Calculated properties

| Compound | Space group | Functional | Density [g/cm³] | Cohesive energy [eV/atom] | observed |
|---|---|---|---|---|---|
| thallium indium diselenide | P6_3/mmc, #194 | r2SCAN+rVV10 | 7.41 | 3.24 | TlInSe2 (tetragonal, I4/mcm): density 7.18 g/cm³ (single crystal, 293 K) |